Calculated properties

With HSE06 ΔSCF on r²SCAN+rVV10 geometries, we obtain for an O atom (in a molecule with no bond to the surface; bonded to H and C; accepting an H bond from O, donating an H bond to O; one of 2 alike) of intact adsorbed ethylene glycol on OH-terminated α-cristobalite SiO2(101) bearing 4.9 single Si–OH groups per square nanometer (adsorbed at an areal density of 0.61/nm²) (remark: its lab check passed, but had no case like this) a core-level O 1s binding energy (from the vacuum level of the adsorbate-free surface, calibrated to one measured line) of 539.03 eV and a core-level O 1s binding-energy shift (relative to the substrate's own line) of 1.08 eV.

Calculations on a near-interface O vacancy complexed with 2 H atoms at HfO2/Ge(001) (in amorphous HfO2, 0.4 Å from interface 1, where the upper (001) face of Ge meets HfO2) with HISS (remark: one site in one model; the passivant doesn't stay bonded at the defect; includes a wider rearrangement of the stack; the same calculation in HSE06 missed its lab check) yield a transition level above valence band of Ge (+2/0) of 0.82 eV.

With G0W0@ωB97X-D3(BJ)//ωB97X-D3(BJ), we obtain for gaseous Al(NEt2)2 (name: bis(diethylamido)aluminium) (remark: not checked against measurements) a binding energy of occupied level 1 (counted from the highest, with levels of like energy grouped) of 7.2 eV, a binding energy of occupied level 2 (counted from the highest, with levels of like energy grouped) of 8.0 eV, a binding energy of occupied level 3 (counted from the highest, with levels of like energy grouped) of 8.2 eV, a binding energy of occupied level 4 (counted from the highest, with levels of like energy grouped) of 8.5 eV, a binding energy of occupied level 5 (counted from the highest, with levels of like energy grouped) of 10.9 eV and a binding energy of occupied level 6 (counted from the highest, with levels of like energy grouped) of 11.1 eV.

With r²SCAN, we obtain for an ordered alloy with Au substituting for 1 of 16 Mo atoms in molybdenum (Im-3m, No. 229) (uncharged Mo15Au ordered cell, symmetry Pm-3m, pulled along [100] under uniaxial stress) a strain energy (at 1% tensile strain) of 1.5 meV/atom, a strain energy (at 2.5% tensile strain) of 9.0 meV/atom, a strain energy (at 5% tensile strain) of 33.8 meV/atom, a strain energy (at 7.5% tensile strain) of 71.2 meV/atom, a strain energy (at 10% tensile strain) of 117.5 meV/atom and a strain energy (at 11.2% tensile strain) of 142.5 meV/atom.

Calculations on an O atom (bonded to 4 In; 3.90 Å from the defect) at an O vacancy holding one H (charge -1; as H on metal; the missing O was bonded to 3 In and 1 Zn; nearest metals In at 2.1 Å, In at 2.1 Å, In at 2.4 Å, Zn at 2.4 Å and Zn at 3.0 Å) in InGaZnO4 (amorphous) with HSE06 on r²SCAN geometries (remark: such values missed their lab check; a learned potential made the glass; it may ionize in a larger cell; metals trap two of the electrons, and in HSE06 such forms are almost never as stable as charge +1) yield a quadrupole coupling C_Q of ¹⁷O of 3.37 MHz.

Calculations on a Zn atom (neighbours O at 1.95, 2.00, 2.00 and 2.13 Å; H at 1.86 Å; nearest metal Zn at 2.95 Å; 1.86 Å from the defect) at interstitial H (charge -1; as H on metal; nearest metals Zn at 1.9 Å, In at 1.9 Å, Zn at 2.2 Å, Zn at 2.5 Å and Zn at 3.2 Å) in a-In–Ga–Zn–O with cation ratio In:Ga:Zn = 1:1:4 with r²SCAN (remark: not checked against measurements; a learned potential made the glass; usually not the lowest form at this charge; includes a lasting rearrangement of the glass; without the cell's charged background, about 0.2 eV higher per unit of positive charge; with the core hole its sign may differ) yield an initial-state Zn 1s binding-energy shift (relative to its element's mean in the defect-free film) of -0.02 eV and an initial-state Zn 1s binding-energy shift (relative to the same atom without the defect) of 0.09 eV.

Calculations on the etch step (*Si)2(*SiBr)SiBr + H2O(g) → (*Si)2(*SiBr)Si(OH) + HBr(g) (H2O replacing Br) on dimerized Si(100)-(2×1) with one terminal Si-Br bond per dimer atom (1.18 nm² surface cell) with HSE06-D3(BJ)//r²SCAN+rVV10 with a CCSD(T) cluster correction (remark: not checked against measurements) yield an adsorption energy before reaction (negative if bound) of -0.23 eV, a reaction energy (from the separated reactants to the separated products) of 0.20 eV, a reaction energy (from the separated reactants to the adsorbed products, before desorption) of -0.08 eV and a desorption energy of the gaseous product of 0.29 eV.

Calculations on Pt(CO) adsorbed on Si-terminated PtSi(011) (axes b < a < c) precovered with 12.7 Pt per nm² (surface cell area 1.58 nm²) with RPBE//rev-vdW-DF2 (remark: the same calculation in rev-vdW-DF2 missed its lab check on clean surfaces; the surface itself rearranges; the layer rearranges into a lower form than its reference; the layer is metastable) yield a formation energy (against Pt(s), CH4(g), H2O(g) and H2(g)) of 1.21 eV and a change in adsorption energy from the clean surface (positive if weaker) of 0.14 eV.

Calculations on In interface diffusion at the Ir(111) ∥ α-quartz SiO2(0001) CSL interface (O-terminated) (commensurate 13:4 interface supercell, rotated 13.9°, SiO2 strained -0.4%/-0.4%) with RPBE (remark: the same calculation in r2SCAN missed its lab check; an idealized interface) yield a migration barrier of the pair of substitutional In and a vacancy on Ir sites (along [-101]) of 2.53 eV and a migration barrier of the pair of substitutional In and a vacancy on Ir sites (along [1-21]) of 2.53 eV.

With HSE, we obtain for the W_Hf-Si_Hf associate in monoclinic hafnium oxide (most stable configuration of each charge state) (remark: not checked against measurements) a relaxation volume (charge 0) of -3.7 Å³.

With RPBE//r²SCAN+rVV10, we obtain for the etch step *Si + *NH2 + HBr(g) → *Si-Br + NH3(g) (HBr turning NH2 into NH3; once the site has reacted with 2 HBr) on clean β-Si3N4(0001) surface (1.50 nm² surface cell) (remark: not checked against measurements; a ligand bridges two atoms, which the equation doesn't show; the surface is metastable, as it has a lower form) a reaction energy (from the separated reactants to the separated products) of -0.28 eV.

With PBEsol on HSE06 geometries, we obtain for N on O's site next to a vacancy of Al in theta-Al2O3 (C2/m) (charge +1, spin 1/2, on the Al site with 4 O at a mean 1.77 Å and the O site with 3 Al at a mean 1.83 Å, about C1 symmetry, nucleus: N with 1 O at 1.20 Å, part of the defect and with the most spin) an isotropic ¹⁴N hyperfine coupling a of 10.5 MHz, an axial ¹⁴N hyperfine coupling b (A∥ = a + 2b) of 39.7 MHz, a quadrupole coupling eQVzz/h of ¹⁴N of 5.79 MHz and a net spin on the atom (in its Voronoi cell) of 0.679 electrons.